Crystal & Method & Remark & Energy required to form a Ru vacancy [eV] & SIA formation energy of Ru [eV] \\
\hline
self-diffusion along a symmetrical (10-12)[1-210] tilt grain boundary in hexagonal close-packed ruthenium & PBEsol & the same calculation in r2SCAN missed its lab check & 1.74 & 4.29 \\